Simulation summary

We ran DD-r2SCANH on HfSnO4 (Cmmm, No. 65) (-1.5% biaxial strain in the (001) plane) and found that its calculated Eg (direct) is 5.189 eV. When Ag2HgGeSe2Te2 (Fmm2, No. 42) (+3% uniaxial strain along [100]) is calculated with sX-LDA, the calculated Eg (direct) is 0.231 eV.